DFT results

Q: What does PBEsol give for CoAgCu2 [P2/m]?
A: The atomic volume is 12.6 Å3/atom.

Q: What does PBEsol give for Ti2TaMo5 [I4/mmm]?
A: The atomic volume is 15.5 Å3/atom.